{"formula": "ZrSi", "sg": "Cmcm, #63", "case": "0.2 at.% Si-rich", "xc": "RPBE + dilute-defect thermodynamics", "remark": "the same calculation in r2SCAN missed its lab check on diffusion in compounds; a lower path may exist", "effective activation energy at 300 °C of diffusion by the Zr interstitial, formation plus migration (along b) [eV]": 10.64}
{"formula": "o-HfO2", "sg": "Pca2_1, #29", "case": "missing oxygen atom, oxygen site having 4 hafnium neighbours, mean distance 2.18 Å, excess of spin-up over spin-down worth 1 μB at charge -1 and 0 μB at charge -2", "xc": "r²SCAN + one-dimensional multiphonon theory with HSE06 coupling", "remark": "such values missed their lab check badly, and real capture can be far faster", "direct multiphonon capture cross-section at 300 K (electron capture at charge -1) [cm²]": 2.3e-18}
{"formula": "CH2CHCCH* → CHCHCCH* + H* on Ru(10-15)", "xc": "harmonic transition-state theory on RPBE//rev-vdW-DF2", "log10 of the forward rate constant in s⁻¹ (200 °C)": 8.3, "log10 of the forward rate constant in s⁻¹ (300 °C)": 9.1, "log10 of the forward rate constant in s⁻¹ (400 °C)": 9.7, "log10 of the backward rate constant in s⁻¹ (300 °C, per site at unit coverages)": 7.5, "log10 of the reaction probability per collision from the gas (300 °C)": 0.0}
{"formula": "nitrogen-on-oxygen substitutional defect in InGaZnO4 (amorphous, low density, 5.24 g/cm³)", "case": "O site, originally CN = 3 with r(O–Ga) = 1.81, 1.86 Å and r(O–Zn) = 2.00 Å", "xc": "HISS", "remark": "a learned potential made the glass; not checked against measurements, and a related check on crystals missed; a single hole may be bound too weakly; one site in one model", "transition level below conduction band (0/-1) [eV]": 0.31, "transition level above valence band (0/-1) [eV]": 3.16}
{"formula": "aqueous [VOF(OH)2]", "case": "tetrahedral, singlet", "xc": "B3LYP-D4/C-PCM with 12 explicit outer waters", "remark": "a species often fell apart among outer waters", "mean bond length from V to F [Å]": 1.779, "mean bond length from V to oxo [Å]": 1.581, "mean bond length from V to hydroxide [Å]": 1.740, "number of hydrogen bonds donated to the outer waters": 2, "number of hydrogen bonds accepted from the outer waters": 2}
{"formula": "a-SiO2", "case": "reaction Si-O + NH3 → Si-NH2 + H-O of one molecule with one Si-O bond, one representative site, d(Si–O) = 1.63 Å, ∠Si–O–Si = 126°, attacked Si bound to 4 O, leaving O to 2 Si", "xc": "r²SCAN on r²SCAN+rVV10 geometries", "remark": "not checked against measurements; a learned potential made the glass; other bonds change too", "energy of the molecule beside the bond before it reacts (relative to the free gas and the empty glass) [eV]": -0.08}
{"formula": "diamond cubic Si", "sg": "Fd-3m, #227", "case": "molybdenum interstitial defect, μ_tot(q = +1) = 1 μB, μ_tot(q = 0) = 0 μB", "xc": "DFT-r2SCAN", "remark": "such values missed their lab check", "emission width at 0 K (electron capture at charge +1) [eV]": 0.10}
{"formula": "pristine (111) facet of Ir", "case": "ordered monolayer of the carboxylic acid C19H38O2 (R-COOH → RCOO* + ½ H2, R = octadecyl), grafting density 5.24 molecules/nm², 1 per simulation cell", "xc": "r²SCAN+rVV10 on rev-vdW-DF2 geometries", "remark": "this kind of calculation missed its lab check; such changes were mostly too negative", "change in work function on coating [eV]": -2.40}